{"compound": "ZrHfC2", "space_group": "R-3m, #166", "system": "(10-10) surface, 3.8 Å slab", "method": "DFT-r2SCAN", "ionisation energy [eV]": 3.66}
{"compound": "PtTe", "space_group": "R-3m, #166", "system": "(11-20) surface, 5.9 Å slab", "method": "PET-MAD-S 1.6 (machine-learned potential)", "surface energy per unit area [J m⁻²]": 1.00}
{"compound": "GaAlNAs", "space_group": "P3m1, #156", "system": "neutral interstitial aluminum, 36-atom cell, μ_i = μ_i(pure element)", "method": "optB88-vdW", "remark": "doubtful: it includes the strain energy of another functional's geometry", "defect formation energy [eV]": -2.14}
{"compound": "LiAuSn2", "space_group": "P-3m1, #164", "method": "DFT (LDA)", "bulk modulus [GPa]": 44}
{"compound": "TaIn", "space_group": "Pm-3m, #221", "method": "PET-MAD-S 1.6 (machine-learned potential)", "enthalpy of mixing ΔH_mix with respect to pure Im-3m tantalum and Im-3m indium [meV per atom]": 431.6}
{"compound": "ZnSnO3", "space_group": "C2/m, #12", "system": "(001) surface, 5.8 Å slab", "method": "DFT (LDA)", "average distance from each atom to its closest neighbor [Å]": 1.917, "film thickness t from the outermost nuclear positions [Å]": 4.672, "separation of the closest pair of atoms [Å]": 1.862}
{"compound": "Te5S3", "space_group": "Pm-3m, #221", "method": "DFT-PBE", "DOS near E_F (about ±0.4 eV) [states/eV per atom]": 0.595, "highest Γ-point phonon frequency of the simulation cell [cm-1]": 200.5}
{"compound": "WCrS2Se2", "space_group": "P3m1", "system": "neutral S vacancy (next to 3 W), 24-atom cell, from the pure elements", "method": "DFT (LDA)", "remark": "doubtful: it includes the strain energy of another functional's geometry", "defect formation energy [eV]": 4.04}
{"compound": "CaCO", "space_group": "I4mm, #107", "system": "(100) surface, 3.6 Å slab", "method": "DFT-PBEsol", "vacuum work function [eV]": 3.06}
{"compound": "beta-tridymite SiO2", "measured": "a = 5.04 Å (high-tridymite), density 2.19 g/cm³ (high tridymite (hexagonal, Z = 4), above 420 C, crystallographic)", "method": "DFT-PBEsol", "length of lattice vector a [Å]": 5.286, "lattice parameter c [Å]": 8.626, "crystallographic density D_x [g/cm3]": 1.912, "average distance from each atom to its closest neighbor [Å]": 1.618, "Si–neighbour distance averaged over the 4 closest atoms [Å]": 1.618}
{"compound": "Sb2SeTe2", "space_group": "R3m, #160", "system": "two-dimensional structure, 1L", "method": "PBE+D3(BJ)", "energy of cleavage [J m⁻²]": 0.56}
{"compound": "Al2NP", "space_group": "P3m1", "method": "r2SCAN+D4", "remark": "doubtful: it includes the strain energy of another functional's geometry", "formation energy per atom [eV atom⁻¹]": -0.83}
{"compound": "wurtzite GaP", "space_group": "P63mc, #186", "system": "(10-10) surface, 16.8 Å slab", "measured": "GaP (zinc-blende, F-43m): surface energy 1.9 J/m² ((110) face)", "method": "revPBE", "remark": "doubtful: it includes the strain energy of another functional's geometry", "surface energy per unit area [J m⁻²]": 0.60}
{"compound": "NiSi2", "space_group": "Fm-3m", "method": "DFT-PBE", "DOS near E_F (about ±0.2 eV) [states/eV per atom]": 0.292, "average Fermi velocity [10⁵ m/s]": 6.717}
{"compound": "SnSiGe2", "space_group": "R3m, #160", "system": "(11-20) surface, H-terminated 6.2 Å slab", "method": "optB88-vdW", "remark": "doubtful: it includes the strain energy of another functional's geometry", "γ (relative to bulk and molecular H2) [J m⁻²]": 0.339}
{"compound": "WMoGeSi3", "space_group": "Amm2, #38", "system": "(010) surface, 6.9 Å slab", "method": "DFT-PBE", "vacuum work function [eV]": 4.30}